First-principles data

| crystal | case | method | remark | result |
|---|---|---|---|---|
| bare TiN(100) | reaction [C4H7O]* + Ru(chd)(CO)3 → [C4H7O]Ru(chd)(CO)2* + CO (Ru(chd)(CO)3 = tricarbonyl(1,3-cyclohexadiene)ruthenium) at a full inhibitor layer of butanal (bound by butanal → C4H7O* + ½ H2; 5.6 per nm²), 1.78 nm² cell, gas at 10 Pa | transition-state theory on r2SCAN+rVV10 | not checked against measurements; from a constrained structure, not a true saddle; with estimated vibrations | log10 of the fraction of impinging molecules that react at 250 °C -48.0 |
| gas-phase reaction Hf(CH3O)3Cp + C6H5OH → Hf(OC6H5)(CH3O)3 + CpH | second reactant: a molecular model of a phenolic hydroxyl; surface modeled: an oxidised carbon mask, or a resist | transition-state theory with Eckart tunneling on ωB97M-V//ωB97X-D3(BJ) | not checked against measurements; part of the path wasn't followed, so the barrier may be higher | log10 P_rxn (per collision, T = 100 °C, high-pressure limit) -13.7; log10 P_rxn (per collision, T = 200 °C, high-pressure limit) -12.4; log10 P_rxn (per collision, T = 300 °C, high-pressure limit) -11.4; log10 P_rxn (per collision, T = 400 °C, high-pressure limit) -10.7 |
| bare Ru(0001) | reaction [C4H11O3P]* + Ru(PhEt)(Et-chd) → [C4H11O3P]Ru(PhEt)* + Et-chd (Ru(PhEt)(Et-chd) = (1-ethyl-1,4-cyclohexadiene)(ethylbenzene)ruthenium) at a full inhibitor layer of butylphosphonic acid (bound by BuPO3H2 → PC4H10O3* + ½ H2; 5.7 per nm²), 1.57 nm² cell, gas at 10 Pa | transition-state theory on rev-vdW-DF2//r2SCAN+rVV10 | not checked against measurements; from a constrained structure, not a true saddle; its electronic state is in doubt; the reference layer relaxed to a lower form; with estimated vibrations | log10 of the fraction of impinging molecules that react at 250 °C -66.4 |
| gas-phase protolysis TiCpCl3 + HCOOH → Ti(HCOO)CpCl2 + HCl | - | transition-state theory with Eckart tunneling on ωB97M-V//ωB97X-D3(BJ) | this method missed its lab check on rates | log10 P_rxn (per collision, T = 100 °C, high-pressure limit) -10.7; log10 P_rxn (per collision, T = 200 °C, high-pressure limit) -9.8; log10 P_rxn (per collision, T = 300 °C, high-pressure limit) -9.3; log10 P_rxn (per collision, T = 400 °C, high-pressure limit) -8.8 |
| bare Mo(110) slab | reaction HfCp2Cl2 → Hf(C5H5)2Cl* + Cl* (HfCp2Cl2 = dichlorobis(cyclopentadienyl)hafnium), 1.12 nm² surface unit cell, gas-phase pressure of 10 Pa | transition-state theory on rev-vdW-DF2//r2SCAN+rVV10 | this method missed its lab check on sticking probabilities; an upper limit; no saddle was found; with estimated vibrations | log10 of the fraction of impinging molecules that react at 250 °C 0.0 |
| bare W(110) slab | reaction [C2H3O2]* + Mo(C6H6)2 → [C2H3O2]Mo(C6H6)* + C6H6 at a full inhibitor layer of acetic acid (bound by AcOH → C2H3O2* + ½ H2; 7.4 per nm²), 1.48 nm² surface unit cell, gas-phase pressure of 10 Pa | transition-state theory on r2SCAN+rVV10 | not checked against measurements; a lower path may exist; a structure isn't fully relaxed; from a constrained structure, not a true saddle; with estimated vibrations | log10 of the fraction of impinging molecules that react at 250 °C -23.3 |
| amorphous Al₂O₃ surface bearing 7.2 OH groups per nm² | reaction [C4H9O3P]H* + Mo(NtBu)2(NMe2)2 → [C4H9O3P]Mo(NtBu)2(NMe2)* + HNMe2 (Mo(NtBu)2(NMe2)2 = bis(tert-butylimido)bis(dimethylamido)molybdenum) at a full inhibitor layer of butylphosphonic acid (bound by BuPO3H2 + OH* → PC4H10O3* + H2O; 5.4 per nm²), less one molecule per cell,, 1.11 nm² surface unit cell, gas-phase pressure of 10 Pa | transition-state theory on HSE06-D3(BJ)//r2SCAN+rVV10 | not checked against measurements; an upper limit; one patch of a glass that a learned potential made; the reference layer relaxed to a lower form; the slab has a lower form; with estimated vibrations | log10 of the fraction of impinging molecules that react at 250 °C 0.0 |
| a-Si₃N₄ with an areal density of 4.3 per nm² for NH₂ and 4.3 per nm² for NH | reaction [C5H7O2]* + Ru(cymene)(chd) → [C5H7O2]Ru(cymene)* + chd (Ru(cymene)(chd) = (1,3-cyclohexadiene)(p-cymene)ruthenium) at a full inhibitor layer of acetylacetone (enol) (bound by Hacac + NH2* → C5H7O2* + NH3; 3.4 per nm²), less one molecule per cell,, 1.16 nm² surface unit cell, gas-phase pressure of 10 Pa | transition-state theory on r2SCAN+rVV10 | not checked against measurements; from a constrained structure, not a true saddle; its edge-sharing tetrahedra may be unusually reactive; one patch of a glass that a learned potential made; the products lie above the transition state; the slab has a lower form; with estimated vibrations | log10 of the fraction of impinging molecules that react at 250 °C -24.5 |
| amorphous SiO₂ surface bearing 4.1 OH groups per nm² | reaction [C4H9O3P]H* + HfCp(NMe2)3 → [C4H9O3P]Hf(C5H5)(NMe2)2* + HNMe2 (HfCp(NMe2)3 = (cyclopentadienyl)tris(dimethylamido)hafnium) at a full inhibitor layer of butylphosphonic acid (bound by BuPO3H2 + OH* → PC4H10O3* + H2O; 3.4 per nm²), less one molecule per cell,, 1.45 nm² surface unit cell, gas-phase pressure of 10 Pa | transition-state theory on rev-vdW-DF2//r2SCAN+rVV10 | not checked against measurements; an upper limit; one patch of a glass that a learned potential made; the slab has a lower form; with estimated vibrations | log10 of the fraction of impinging molecules that react at 250 °C 0.0 |
| amorphous WO₃ with 4.1 OH/nm² (model of the native oxide on W) | reaction O-H* + Hf(NO3)4 → O-Hf(NO3)3* + HNO3, 1.46 nm² surface unit cell, gas-phase pressure of 10 Pa | transition-state theory on rev-vdW-DF2//r2SCAN+rVV10 | this method missed its lab check on sticking probabilities; a higher saddle may lie on the way; an upper limit; no saddle was found; one patch of a glass that a learned potential made; the path is probably at a poor site | log10 of the fraction of impinging molecules that react at 250 °C 0.0 |
| the gas-phase ligand exchange WF6 + SiH2I2 → WF5I + SiH2FI | - | transition-state theory with Eckart tunneling on ωB97M-V//ωB97X-D3(BJ) | not checked against measurements | log10 P_rxn (per collision, T = 100 °C, high-pressure limit) -23.2; log10 P_rxn (per collision, T = 200 °C, high-pressure limit) -19.5; log10 P_rxn (per collision, T = 300 °C, high-pressure limit) -17.0; log10 P_rxn (per collision, T = 400 °C, high-pressure limit) -15.3 |
| hydroxylated monoclinic ZrO₂ (1̄11) surface with a bridging OH density of 4.5 nm⁻² | reaction [C4H9S]* + Ru(EtCp)2 → EtCp* + [C4H9S]Ru(EtCp) (Ru(EtCp)2 = bis(ethylcyclopentadienyl)ruthenium) at a full inhibitor layer of butanethiol (bound by BuSH + OH* → C4H9S* + H2O; 3.0 per nm²), 1.33 nm² surface unit cell, gas-phase pressure of 10 Pa | transition-state theory on ωB97M-V//r2SCAN+rVV10 | not checked against measurements; no saddle was found; the products lie above the transition state; with estimated vibrations | log10 of the fraction of impinging molecules that react at 250 °C -32.5 |
| gas-phase ligand-exchange reaction NbCl₅ + SiH₂I₂ → NbCl₄I + SiH₂ClI | - | transition-state theory with Eckart tunneling on ωB97M-V//ωB97X-D3(BJ) | not checked against measurements | log10 P_rxn (per collision, T = 100 °C, high-pressure limit) -15.4; log10 P_rxn (per collision, T = 200 °C, high-pressure limit) -13.4; log10 P_rxn (per collision, T = 300 °C, high-pressure limit) -12.0; log10 P_rxn (per collision, T = 400 °C, high-pressure limit) -11.1 |
| gas-phase metathesis Ni(C3H5)(C5H5) + AlH₃ → NiH(C5H5) + AlH₂(CH₂CHCH₂) | - | transition-state theory with Eckart tunneling on ωB97M-V//ωB97X-D3(BJ) | not checked against measurements; in ωB97M-V at 300 °C it's limited by the products' separation, so only an upper bound; part of the path wasn't followed, so the barrier may be higher; needs a change of spin, so may be far slower; overstated, as the saddle lies below the reactants | log10 of the reactive fraction of collisions (spin-triplet route, 100 °C, infinite-pressure limit) -6.7; log10 of the reactive fraction of collisions (spin-triplet route, 200 °C, infinite-pressure limit) -4.6; log10 of the reactive fraction of collisions (spin-triplet route, 300 °C, infinite-pressure limit) -3.3; log10 of the reactive fraction of collisions (spin-triplet route, 400 °C, infinite-pressure limit) -2.3 |
| formation of MoCl₃ and CO₂ from MoOCl₃ and CO by gas-phase O-atom transfer | - | transition-state theory with Eckart tunneling on ωB97M-V//ωB97X-D3(BJ) | this method missed its lab check on rates; needs a change of spin, so may be far slower | log10 of the reaction probability per collision (100 °C, doublet path, high-pressure limit) -26.0; log10 of the reaction probability per collision (200 °C, doublet path, high-pressure limit) -21.6; log10 of the reaction probability per collision (300 °C, doublet path, high-pressure limit) -18.7; log10 of the reaction probability per collision (400 °C, doublet path, high-pressure limit) -16.7 |
| gas-phase reaction Hf(CH3O)3Cp + Si(OH)(CH3)(OSiH3)2 → Hf(OSi(CH3)(OSiH3)2)(CH3O)3 + CpH | second reactant: a molecular model of a silanol beside a methyl; surface modeled: a low-k organosilicate | transition-state theory with Eckart tunneling on ωB97M-V//ωB97X-D3(BJ) | not checked against measurements; another of the model's groups binds in the highest saddle, which may lie too low | log10 P_rxn (per collision, T = 100 °C, high-pressure limit) -12.0; log10 P_rxn (per collision, T = 200 °C, high-pressure limit) -11.4; log10 P_rxn (per collision, T = 300 °C, high-pressure limit) -11.0; log10 P_rxn (per collision, T = 400 °C, high-pressure limit) -10.7 |
| the gas-phase abstraction WO2Cl2 + CH3 → WO2Cl + CH3Cl | - | transition-state theory with Eckart tunneling on ωB97M-V//ωB97X-D3(BJ) | not checked against measurements; strong spin-orbit coupling is left out | log10 P_rxn (per collision, T = 100 °C, high-pressure limit) -13.0; log10 P_rxn (per collision, T = 200 °C, high-pressure limit) -11.0; log10 P_rxn (per collision, T = 300 °C, high-pressure limit) -9.7; log10 P_rxn (per collision, T = 400 °C, high-pressure limit) -8.8 |